DFT results

Q: What does r2SCAN+U give for Co2F6Fe (space group P42/mnm)?
A: The G-modulus is 33.8 GPa, the Young's modulus E is 92.3 GPa, the lateral contraction ratio ν is 0.37, the mass per unit volume is 4.48 g/cm³, the bulk modulus is 113 GPa and the AU is 3.6.